## reaction Ru(EtCp)2* → Ru(EtCp)* + (EtCp)* on Ru(0001) precovered with 7.5 O per nm², supercell area of 1.59 nm²
RPBE//rev-vdW-DF2 results
remark: the clean surface's value is doubtful; DFT didn't follow the whole path
transition-state energy relative to that on the clean surface, both referenced to the gas phase: -0.10 eV